* NaAgGa2Te4 (I-4): MACE-MPA-0 (machine-learned potential) (remark: doubtful: the cell and its end members may not have kept one structure) mixing energy relative to AgGaTe2 and NaGaTe2 in the I-42d structure 19.82 meV atom⁻¹